{"compound": "M-phase (P21/c) ZrO2 (-101) film with 8 layers of metal ions and vacuum on both sides", "system": "1 added O (peroxo) per side per 35 Å² cell", "method": "r2SCAN+rVV10", "remark": "not checked against measurements", "distance between cation planes 1 and 2, counting from the side with the higher vacuum potential [Å]": 1.844, "distance between cation planes 2 and 3, counting from the side with the higher vacuum potential [Å]": 2.038, "distance between cation planes 3 and 4, counting from the side with the higher vacuum potential [Å]": 1.998, "distance between cation planes 4 and 5, counting from the side with the higher vacuum potential [Å]": 1.969, "distance between cation planes 5 and 6, counting from the side with the higher vacuum potential [Å]": 2.002, "distance between cation planes 6 and 7, counting from the side with the higher vacuum potential [Å]": 1.973}